First-principles data

| crystal | symmetry | case | experimental value | theory | remark | result |
|---|---|---|---|---|---|---|
| W2Mo2Se7Te | P3m1 | - | - | SevenNet-0+D3(BJ) (machine-learned potential) | without LO-TO splitting | highest Γ-point phonon frequency 341 1/cm |
| ordered MoS0.25Se1.25Te0.5 | P3m1 | +1.6% (0001) biaxial strain | - | DFT (LDA) | - | calculated band-gap energy 0.22 eV |
| CoNi2Cu4 | Imm2 | uniaxial strain ε = +1.5% along [010] | - | DFT-PBE | - | magnetic moment per atom 0.32 μB/atom |
| Ag2LiCl2Br | P3m1 | +1.5% (0001) biaxial strain | - | GLLB-SC | doubtful | direction-averaged hole mass mh (harmonic mean) 1.283 mₑ |
| GdIr4Ge12 | Im-3 | - | - | PBE+U | - | lattice constant a 8.687 Å |
| baddeleyite-type TiO2 | P21/c | - | TiO2 (phase not stated): formation enthalpy = -944.7 kJ/mol, or -3.264 eV/atom (298 K) | DFT (r2SCAN) | doubtful: it includes the strain energy of another functional's geometry | heat of formation -3.29 eV/atom |
| MgCu2 | I4/mmm | uniaxial strain ε = -3% along [100] | - | PET-MAD-S 1.6 (machine-learned potential) | - | strain energy per atom 1.063 meV atom⁻¹; tension-positive uniaxial stress -0.814 GPa |
| CrMnV2O8 | C2/m | (001) biaxial strain, ε∥ = +1%, ε⊥ = 0 | - | DFT (LDA) | - | calculated band-gap energy 0.00 eV |